Calculated properties

LDA run on dicopper oxide (Cu2O) (space group Pn-3m), (111) slab, 7.5 Å thin film (remark: doubtful: it includes the strain energy of another functional's geometry) finished: surface energy = 1.15 J/m2
GGA-PBE run on D022 TiAl3 (space group I4/mmm), (100) surface, 9.5 Å film (remark: doubtful: it includes the strain energy of another functional's geometry) finished: surface energy = 1.80 J/m2
PBE+rVV10L run on (001) Li4RhH4 surface (space group I4/m), 4.1 Å thin film finished: density of states within about 0.2 eV of the Fermi level = 0.241 states/eV per atom
MACE-MPA-0+D3(BJ) (machine-learned potential) run on PbGeAs2 (space group Cm) finished: volume = 25.4 Å³/atom